Simulation summary

Task: estimate the harmonic transition-state theory on rev-vdW-DF2 result for the reaction CH3CH2NHCH3* → CH3NHCH2CH2* + H* on Ni(111) (remark: this method missed its lab check on barriers).
Answer: log10 of the rate constant of the forward reaction in s⁻¹ at 200 °C 6.5, log10 of the rate constant of the forward reaction in s⁻¹ at 300 °C 7.6, log10 of the rate constant of the forward reaction in s⁻¹ at 400 °C 8.4, log10 kb (s⁻¹ per site, unit coverages) at 300 °C 7.8 and log10 of the reaction probability per incident gas molecule at 300 °C -0.2

Task: estimate the HSE06 on r2SCAN geometries result for an O atom (bonded to 2 In and 1 Ga; 2.97 Å from the defect) at an O vacancy holding one H (charge -1; as H on metal; the missing O was bonded to 3 In and 1 Ga; nearest metals In at 1.8 Å, In at 2.4 Å, Ga at 2.6 Å, In at 3.5 Å and In at 3.6 Å) in amorphous mixed oxide of indium, gallium and zinc in the atomic proportions 2:1:1 (remark: such values missed their lab check; a learned potential made the glass; it may ionize in a larger cell; metals trap two of the electrons, and in HSE06 such forms are almost never as stable as charge +1; includes a lasting rearrangement of the glass).
Answer: C_Q(¹⁷O) 5.30 MHz

Q: What does HSE06-D3(BJ)//r2SCAN+rVV10 give for the reaction BH2* → BH* + H* (decomposition of an adsorbed fragment; the group's H moves to a surface C atom that is two bonds from its site) at two neighbouring atoms of a step's edge (C-BH2 and bare C) on otherwise H-passivated 4H-SiC(0001) surface with bilayer-high steps (2.62 nm² cell) (remark: not checked against measurements; other bonds change too)?
A: The net energy change on reaction, ΔE is -0.64 eV.

Task: estimate the r2SCAN result for a Zn atom (bonded to 4 O; 2.08 Å from the defect) at an O vacancy (charge +2; the missing O was bonded to 4 Zn; nearest metals Zn at 2.0 Å, Zn at 2.1 Å, Zn at 2.2 Å, Zn at 2.8 Å and Zn at 3.3 Å) in amorphous In-Ga-Zn oxide (In:Ga:Zn = 1:1:4) (remark: not checked against measurements; a learned potential made the glass; without the cell's charged background, about 0.2 eV higher per unit of positive charge; with the core hole its sign may differ).
Answer: Zn 1s binding energy shift in the initial-state approximation, relative to the Zn mean in the pristine film 0.18 eV and initial-state contribution to the Zn 1s binding energy shift, referenced to the same atom with no defect present 0.22 eV

Q: What does scalar-relativistic PBE0 give for a single gas-phase pair of neutral Sc and Os atoms (lowest electronic state found, relative to the separate atoms) (remark: not checked against measurements)?
A: The pair potential V(r) at r = 0.3 Å is 9004.9 eV, the pair potential V(r) at r = 0.35 Å is 6023.5 eV, the pair potential V(r) at r = 0.4 Å is 4129.2 eV, the pair potential V(r) at r = 0.45 Å is 2893.5 eV, the pair potential V(r) at r = 0.5 Å is 2079.2 eV and the pair potential V(r) at r = 0.6 Å is 1144.0 eV.

Task: estimate the PBE0-D3(BJ) result for the gas-phase reaction NiBr → Ni + Br.
Answer: Ni-Br bond length to the leaving ligand in the reactant 2.182 angstrom, cumulative Wiberg-Mayer bond order of the leaving ligand to the remaining fragment 0.78, relaxed force constant of the cleaved bond, before cleavage 206 N/m, net Bader charge on the leaving group in the reactant -0.49 e and electronic dissociation energy to unrelaxed fragments 334 kJ/mol

Task: estimate the HSE06 result for charge-compensated La/Ti co-doped polar orthorhombic Hf₀.₅Zr₀.₅O₂ (Pca2_1) with La on 6.25% and Ti on 3.12% of cation sites and vacancies on 1.56% of O sites (stress-free, one quasi-random Zr15Hf14La2TiO63 cell) (remark: not checked against measurements).
Answer: calculated energy band gap (counting any defect levels) 4.78 eV

Q: What does transition-state theory on rev-vdW-DF2//r2SCAN+rVV10 (no better than guessing on published processes) give for the initial uptake of HfCl4 after the inhibitor pyridine (100 Pa; a full layer wherever it stays) on clean Cu(111) vs. SiOCH modelled as methylated a-SiO₂ with 2.8 Si-CH₃/nm² and 1.4 OH/nm² (precursor at 10 Pa) (remark: this method missed its lab check on sticking probabilities; first steps on ideal surfaces, not a film's selectivity; one patch of a glass that a learned potential made; the limits are for a further step that takes 1 s or no time; the slab may have a lower form; this approach missed its lab check on selectivity; uptake on Cu(111) is rough)?
A: The lower bound on the base-10 logarithm of the uptake rate on Cu(111) relative to SiOCH at 150 °C is -7.3, the lower bound on the base-10 logarithm of the uptake rate on Cu(111) relative to SiOCH at 250 °C is -8.1, the lower bound on the base-10 logarithm of the uptake rate on Cu(111) relative to SiOCH at 350 °C is -8.7, the upper end of the range of log10(rate on Cu(111) / rate on SiOCH) for uptake at 150 °C is 1.5, the upper end of the range of log10(rate on Cu(111) / rate on SiOCH) for uptake at 250 °C is 2.0 and the upper end of the range of log10(rate on Cu(111) / rate on SiOCH) for uptake at 350 °C is 2.3.

Q: What does PBE0-D3(BJ)//ωB97X-D3(BJ) give for the gas-phase ion-pair formation e⁻ + InHMe → InH⁺ + CH3⁻ + e⁻ (remark: not checked against measurements)?
A: The thermodynamic threshold energy at 0 K is 9.15 eV.

Q: What does optB88-vdW//r2SCAN+rVV10 give for the reaction RuCp2 → C10H9Ru* + H* (by C-H scission; RuCp2 = bis(cyclopentadienyl)ruthenium) on clean (110) surface of tungsten (1.13 nm² cell) (remark: r2SCAN+rVV10 missed its lab check on barriers; crowded by its periodic images)?
A: The transition-state energy relative to the separated reactants is -2.54 eV.

Q: What does r2SCAN on r2SCAN+rVV10 geometries give for a free film of θ (C2/m) Al2O3 (bare, from bulk and surface energies alone) (remark: the same calculation in r2SCAN+rVV10 missed its lab check)?
A: The thickness below which it is more stable than the α (corundum, R-3c) phase (at that phase's density) is 5.4 nm.

Q: What does r2SCAN give for an O atom (bonded to 3 Ga; 3.46 Å from the defect) at an O vacancy (charge 0; the missing O was bonded to 3 Ga; nearest metals Ga at 1.2 Å, Ga at 1.9 Å, Ga at 2.5 Å, Ga at 3.3 Å and Ga at 3.4 Å) in Ga₂O₃ in the amorphous phase (remark: such values missed their lab check; a learned potential made the glass; includes a lasting rearrangement of the glass)?
A: The C_Q(¹⁷O) is 6.22 MHz and the electric field gradient asymmetry parameter is 0.35.

Task: estimate the transition-state theory on r2SCAN+rVV10 result for the reaction Ru(tmm)(CO)3 → Ru(tmm)(CO)2* + CO* (Ru(tmm)(CO)3 = tricarbonyl(trimethylenemethane)ruthenium) at a full inhibitor layer of HCOOH (bound by HCOOH → CHO2* + ½ H2; 5.6 per nm²), less one molecule per cell, on TiN (100), bare (1.78 nm² cell, gas at 10 Pa) (remark: not checked against measurements; from a constrained structure, not a true saddle; its electronic state is in doubt; the product can fall back, so it assumes a further step that takes 1 s; the top may be a constrained point on the way into the layer; with estimated vibrations).
Answer: log10 of the net turnover frequency in s⁻¹ at 150 °C, neglecting competing reactions -13.3, log10 of the net turnover frequency in s⁻¹ at 250 °C, neglecting competing reactions -13.4 and log10 of the net turnover frequency in s⁻¹ at 350 °C, neglecting competing reactions -13.4

Q: What does optB88-vdW//rev-vdW-DF2 give for the reaction CH2CHCHCH2* → CH2CHCCH2* + H* on Rh(111) (remark: the same calculation in rev-vdW-DF2 missed its lab check)?
A: The ETS − EIS, with the adsorbed reactant as initial state is 0.53 eV and the transition-state energy relative to the gas-phase reactant is -1.70 eV.

Task: estimate the HSE06 on r2SCAN geometries result for an added Co atom in a-HfO₂ (Fermi level at mid-gap) (remark: not checked against measurements; a learned potential made the glass).
Answer: stable charge state q 2 e

Q: What does HSE06 on r2SCAN geometries give for an O atom (bonded to 1 In, 1 Ga and 2 Zn; 3.88 Å from the defect) at an O vacancy (charge +2; the missing O was bonded to 1 In, 1 Ga and 1 Zn; nearest metals In at 2.1 Å, Ga at 2.3 Å, Zn at 2.4 Å, In at 3.0 Å and In at 3.4 Å) in InGaZnO₄ in the amorphous phase (remark: such values missed their lab check; a learned potential made the glass)?
A: The C_Q(¹⁷O) is -3.54 MHz.

Task: estimate the HSE06 result for vanadium on Mo's site beside a vacancy of Te in free-standing monolayer 2H-MoTe2 (remark: a hybrid suits the metal reservoir poorly; a lower bound, as the guest's own compounds aren't counted; not checked against measurements).
Answer: energy of formation when neutral, molybdenum-rich, taking vanadium from its bcc crystal 1.72 eV and energy of formation when neutral, tellurium-rich, taking vanadium from its bcc crystal 1.22 eV

Q: What does r2SCAN give for polar orthorhombic (Pca21) Hf0.5Zr0.5O2 with Mg on 3.12% of the cation sites and compensating vacancies on 1.56% of the O sites ((111) film at -1% biaxial strain, one quasi-random Zr16Hf15MgO63 cell, uniform polarization reversal through the tetragonal structure) (remark: not checked against measurements)?
A: The ferroelectric switching barrier is 51.4 meV per formula unit, the E_reversed − E_initial (dopants fixed in place) is 12.4 meV per formula unit and the Ps along c (ΔP/2) is 49.6 μC/cm².

Task: estimate the r2SCAN-D4//ωB97X-D3(BJ) result for the gas-phase dissociation SnOCl2 → SnCl2 + O (remark: not checked against measurements).
Answer: bond cleavage energy at 0 K 2.44 eV

Task: estimate the HSE06 on r2SCAN geometries result for an O atom (bonded to 3 In and 1 Zn at 1.98 to 2.47 Å) in indium zinc oxide (amorphous, 2 In per 1 Zn) (defect-free, quenched sample 2) (remark: such values missed their lab check; a learned potential made the glass).
Answer: C_Q(¹⁷O) 1.19 MHz

Task: estimate the r2SCAN result for Cl at the Σ9 (114)[11̄0] symmetric tilt grain boundary in fcc Cu (0.92 solute atoms per nm²) (remark: this method missed its lab check; a lower structure may exist).
Answer: ΔE_seg of the lowest-energy segregation site vs. the most stable bulk Cu site (negative = favourable) -0.56 eV

Task: estimate the r2SCAN on HSE06 geometries result for O on As's site next to a vacancy of Ga in zinc-blende GaAs (F-43m) (charge -1, spin 1/2, about Cs symmetry, nucleus: As with 4 Ga at 2.45 to 2.47 Å, 4.16 Å from the atom with the most spin, mean of 2 alike, the higher in isotropic coupling's size of 2 such) (remark: rough, as it's sensitive to the k-mesh).
Answer: quadrupole coupling constant e²qQ/h of ⁷⁵As -6.12 MHz

Task: estimate the HISS result for an O vacancy near the interface of amorphous HfO2 on amorphous InGa3Zn2O8 (2.0 Å into the amorphous HfO2 from interface 2, at a site bonded to 3 Hf, Fermi level at the VBM of amorphous InGa3Zn2O8, against O2 molecules) (remark: one site in one model; not checked against measurements).
Answer: defect formation energy in charge state +1 2.24 eV

Q: What does DD-PBE0 on HSE06 geometries give for Zn at a substitutional site adjacent to Ge at a substitutional site in silicon (charge 0, spin 1, about Cs symmetry, nucleus: Si with 3 Si at 2.35 to 2.36 Å and 1 Ge at 2.40 Å, 2.4 Å from the atom with the most spin, mean of 2 alike) (remark: the ground state is unsure)?
A: The site spin magnetisation (Voronoi-cell integration) is 0.043 electrons.

Task: estimate the PBEsol ΔSCF on r2SCAN+rVV10 geometries result for an N atom (in C9H17N2Zr; bonded to 2 C and Zr; N-C 1.44 to 1.45 Å, N-Zr 2.05 Å) of reacted ZrCp(NMe2)3 (split into C9H17N2Zr (on O) and C2H6N (on Si)) on dried a-SiO₂ slab with a free OH coverage of 1.4 nm⁻² and strained Si exposed at the surface (coverage 0.69 per nm²) (remark: its lab check passed, but had no case like this; one small patch, and a learned potential made the glass; the surface is metastable, as it has a lower form; other products may be lower).
Answer: N 1s binding energy (referenced to the vacuum level of the adsorbate-free surface, calibrated to one measured line) 403.08 eV

Q: What does TASK on r2SCAN+rVV10 geometries give for a shorted capacitor of wurtzite Al0.67Sc0.33N (0001) between TiN(001) electrodes (8 cation planes thick, ordered alloy with zigzag chains of the rarer cation, rock-salt TiN strained to fit the film, abrupt single-domain model) (remark: the same calculation in HSE06 missed its lab check; the electrode is strained by up to 5.6%; a band edge is near the Fermi level in r2SCAN+rVV10, so carriers may spill into the film)?
A: The electron Schottky barrier height with polarization pointing away from the interface is 1.49 eV, the n-type Schottky barrier with polarisation pointing towards the interface is 0.27 eV, the hole Schottky barrier height with polarization pointing away from the interface is 2.15 eV and the hole injection barrier at the electrode to which the polarization points is 3.37 eV.

Q: What does transition-state theory on HSE06-D3(BJ)//r2SCAN+rVV10 give for the etch step (*Si)2(*SiH)GeF + HF(g) + H2O(g) → (*Si)2GeF2 + *SiH2 + H2O(g) (HF breaking the Ge-Si dimer bond, with H2O as the proton's relay) on Si0.5Ge0.5(100)-(2×1), with one H on each dimer atom (at a site where one Ge atom starts bonded to F at 1.76, Si at 2.40, Si at 2.41, Si at 2.45 Å, 1.22 nm² cell) (remark: r2SCAN+rVV10 missed its lab check on barriers; one random arrangement of the alloy)?
A: The lg(k/s⁻¹) at 25 °C, reactant already adsorbed is -13.7, the lg(k/s⁻¹) at 250 °C, reactant already adsorbed is -2.8 and the lg(k/s⁻¹) at 600 °C, reactant already adsorbed is 2.9.

Q: What does LC-ωPBE-D3(BJ)/SMD//B3LYP-D4 give for the aqueous oxidation of the Si-Si bond of SiH-Si at a corner of a ten-atom cage cut from silicon and capped with H, as on a (111) face (a cluster model of silicon) by HO2⁻ (3 further explicit waters, etchant at 1 mol/L, multistep oxidation) (remark: this method missed its lab check)?
A: The ΔGRC relative to isolated reactants (T = 25 °C) is 31.3 kJ/mol, the Gibbs energy of activation Δ‡G for TS1 measured from the isolated reactants (formation of the Si-O bond, 25 °C) is 39.6 kJ/mol, the Gibbs free energy of the intermediate (bond intact) relative to the separated reactants at 25 °C is 29.7 kJ/mol, the ΔG(TS2) vs. separated reactants (Si–O forming, Si–Si and O–O breaking, 25 °C) is 71.7 kJ/mol and the G(product complex) − G(separated reactants) at 25 °C is -444.0 kJ/mol.

Q: What does rev-vdW-DF2 give for Ru(cyclo[CH2CHCHCHCHCH])(PhEt) adsorbed on Ru(0001) (PhEt: ethylbenzene)?
A: The minimum Ru(ads)-Ru(surf) bond distance is 2.29 angstrom, the shortest H–Ru bond length between adsorbate and surface is 1.92 angstrom, the shortest C–Ru bond length between adsorbate and surface is 2.12 angstrom, the maximum C-C bond length within the adsorbate is 1.53 angstrom, the r_max(C–H), adsorbate-internal bonds is 1.17 angstrom and the r_max(Ru–C), adsorbate-internal bonds is 2.33 angstrom.

Task: estimate the PBEsol result for P on the Cu site in copper dialuminide (I4/mcm) (remark: not checked against measurements).
Answer: formation energy relative to the most stable P site in the extreme Cu-rich limit, where a native defect has zero formation energy 0.96 eV, formation energy relative to the most stable P site in the extreme Al-rich limit, where a native defect has zero formation energy 0.00 eV and defect formation energy relative to the lowest-energy P site, with chemical potentials halfway between their extremes 0.29 eV

Task: estimate the transition-state theory on r2SCAN+rVV10 result for the reaction Mo(CO)6 → Mo(CO)5* + CO* at a full inhibitor layer of butanoic acid (bound by nPrCOOH → C4H7O* + O* + ½ H2; 3.9 per nm²) on bare Mo(110) (1.54 nm² cell, gas at 10 Pa) (remark: not checked against measurements; an unconfirmed saddle; the inhibitors move aside, over an unknown barrier; with estimated vibrations).
Answer: log10 of the net turnover frequency in s⁻¹ at 150 °C, neglecting competing reactions -19.9, log10 of the net turnover frequency in s⁻¹ at 250 °C, neglecting competing reactions -16.8 and log10 of the net turnover frequency in s⁻¹ at 350 °C, neglecting competing reactions -14.7

Task: estimate the r2SCAN+rVV10 result for one Na atom on free-standing pristine monolayer GaS (at the transition state for passing through).
Answer: out-of-plane distance from the center plane of the sheet 1.36 angstrom, Na Bader charge 0.82 e, Hirshfeld-partitioned spin magnetization on Na 0.03 μB, total magnetic moment 1 μB, d_min(Na–S) 2.42 angstrom and d_min(Na–Ga) 2.50 angstrom